When Al3P2Sb (space group I-4m2) (+1.6% biaxial strain in the (001) plane) is calculated with GLLB-SC, the mean electron mass is 0.37 m_e.